Computed values

Crystal	System	Functional	Remark	E_sol (ref. bulk Ir) [eV]	Solution energy relative to a free Ir atom [eV]
an extra Ir atom in amorphous Al2O3	charge +3, Fermi level at mid-gap, mean over cells' lowest sites	r2SCAN+rVV10 on r2SCAN geometries	not checked against measurements; a learned potential made the glass; the glass settled further in some cells	5.96	-1.61